Computed values

Q: What does DFT (r2SCAN) give for the (10-10) facet of TiNbRu4Al2 (R-3m) (6.3 Å film)?
A: The DOS within ~0.2 eV of EF is 0.629 states/eV per atom.

Task: estimate the DFT (PBEsol) result for the (100) facet of NaZnSb (P4/nmm) (11.0 Å film).
Answer: DOS within ~0.2 eV of EF 0.078 states/eV per atom

Task: estimate the DFT (PBE) result for the (10-10) facet of ZrTi2N3 (P-3m1) (5.3 Å film).
Answer: DOS within ~0.2 eV of EF 0.541 states/eV per atom

Task: estimate the DFT (r2SCAN) result for the (001) surface of tetragonal WSi2 (I4/mmm) (3.9 Å film).
Answer: DOS within ~0.2 eV of EF 1.027 states/eV per atom

Task: estimate the r2SCAN+D3(BJ) result for a 2D slab of ordered Zr0.5Ti0.5Se2 (P2/m) (4 layers) (remark: doubtful).
Answer: DOS within ~0.2 eV of EF 0.115 states/eV per atom

Q: What does r2SCAN+rVV10 give for a 2D slab of CdFeBr4 (C2/m) (2 layers)?
A: The DOS within ~0.2 eV of EF is 0.677 states/eV per atom, the spin polarization ratio near the Fermi energy is -100 % and the max. atomic spin moment ms is 3.609 μB.

Q: What does AM05 give for the (110) surface of TaMo4 (I4/m) (14.9 Å film)?
A: The DOS within ~0.2 eV of EF is 0.593 states/eV per atom.

Q: What does revPBE give for the (0001) facet of α-Zr (P6_3/mmc) (15.5 Å film)?
A: The DOS within ~0.2 eV of EF is 1.348 states/eV per atom.

Q: What does DFT (PBE) give for the (10-10) surface of TaN (P63/mmc) (10.1 Å film)?
A: The DOS within ~0.2 eV of EF is 0.293 states/eV per atom.

Task: estimate the PBE+D2 result for K (Im-3m).
Answer: DOS within ~0.2 eV of EF 0.738 states/eV per atom and mean Fermi velocity ⟨vF⟩ 8.365 10⁵ m/s

Q: What does DFT (r2SCAN) give for ScAuGe (P6_3mc) (remark: doubtful)?
A: The DOS within ~0.2 eV of EF is 0.140 states/eV per atom.

Q: What does r2SCAN+D3(BJ) give for the (010) surface of Ga (Cmce) (7.6 Å film) (remark: doubtful)?
A: The DOS within ~0.2 eV of EF is 0.381 states/eV per atom.